According to r²SCAN+rVV10 with HSE06 band edges, MgAs4(101) with a TbZn(110) overlayer (remark: this method failed a lab check: a barrier's change between two metals on one substrate; 4f levels left out) has a Schottky barrier Φ_n of 0.502 eV and a Schottky barrier Φ_p of 0.900 eV.